compound	space group	theory	result
Ta2MoTe2S4	P3m1	r²SCAN+rVV10	sizes of spin moments (with spin-orbit coupling, Ta) 0.27 μB; net spin moment (with spin-orbit coupling) 1.17 μB per formula unit
Ca2ScOsO6	P21/c	DFT-r2SCAN	sizes of spin moments (with spin-orbit coupling, Os) 1.30 μB
Sc3Zr3FeBi2	P-62m	DFT-r2SCAN	sizes of spin moments (with spin-orbit coupling, Fe) 2.31 μB; net spin moment (with spin-orbit coupling) 3.03 μB per formula unit
V2MnIr2CuAl2	P-4m2	DFT-r2SCAN	sizes of spin moments (with spin-orbit coupling, Mn) 3.22 μB
CuNpI6	C2/m	r²SCAN+rVV10	sizes of spin moments (with spin-orbit coupling, Cu) 0.32 μB; sizes of spin moments (with spin-orbit coupling, Np) 2.99 μB
Pa2AmO7	R-3m	DFT-r2SCAN	sizes of spin moments (with spin-orbit coupling, Am) 4.42 μB
Li2PbNpBr8	P-1	r²SCAN+U	sizes of spin moments (with spin-orbit coupling, Np) 2.84 μB; net spin moment (with spin-orbit coupling) 2.88 μB per formula unit
Mg4HfAg5	P4/mmm	DFT-r2SCAN	sizes of spin moments (with spin-orbit coupling, Hf) 0.36 μB; net spin moment (with spin-orbit coupling) 0.57 μB per formula unit
Co2AsTe	P-6m2	DFT-r2SCAN	sizes of spin moments (with spin-orbit coupling, Co) 1.41 μB; net spin moment (with spin-orbit coupling) 2.52 μB per formula unit
Ba2PdAmO6	Fm-3m	DFT-r2SCAN	sizes of spin moments (with spin-orbit coupling, Pd) 0.18 μB; sizes of spin moments (with spin-orbit coupling, Am) 4.20 μB; net spin moment (with spin-orbit coupling) 4.82 μB per formula unit
La2Fe2Sn2C	C2/m	DFT-r2SCAN	sizes of spin moments (with spin-orbit coupling, Fe) 2.20 μB
Ti2VIr	P42/mmc	DFT-r2SCAN	sizes of spin moments (with spin-orbit coupling, Ti) 0.28 μB
Fr2NbI2Br4	I4/mmm	r²SCAN+rVV10	sizes of spin moments (with spin-orbit coupling, Nb) 0.68 μB; net spin moment (with spin-orbit coupling) 1.00 μB per formula unit
Rb2PuO2F4	C2/m	DFT-r2SCAN	sizes of spin moments (with spin-orbit coupling, Pu) 1.52 μB; net spin moment (with spin-orbit coupling) 1.87 μB per formula unit
La3EuHf4O14	R-3m	DFT-r2SCAN	sizes of spin moments (with spin-orbit coupling, Eu) 5.95 μB; net spin moment (with spin-orbit coupling) 5.98 μB per formula unit
TlNiGaO4	Imma	r²SCAN+U	sizes of spin moments (with spin-orbit coupling, Ni) 1.70 μB